Computed values

Calculations on the (02$\bar{2}$1) surface of trigonal Ca$_2$BeZn$_3$P$_4$ [P$\bar{3}$m1] with the study of adsorption in HSE06 (starting from r²SCAN's structures) yield an energy of adsorption of CO from the Heyd–Scuseria–Ernzerhof (HSE06) functional of -0.45 eV.
With the study of adsorption in HSE06 (starting from r²SCAN's structures), we obtain for the (1 0 1) surface of maricite-type AgMnVO$_4$ (slab: large) an energy of adsorption of CO from the Heyd–Scuseria–Ernzerhof (HSE06) functional of -0.65 eV.
With the study of adsorption in HSE06 (starting from r²SCAN's structures), we obtain for the (001) surface of alpha-ZnP2 [P43212] an energy of adsorption of CO from the Heyd–Scuseria–Ernzerhof (HSE06) functional of -0.30 eV.
With the study of adsorption in HSE06 (starting from r²SCAN's structures), we obtain for the (100) surface of MnC₂O₄·2H₂O [C2/c] an energy of adsorption of CO from the Heyd–Scuseria–Ernzerhof (HSE06) functional of -0.09 eV.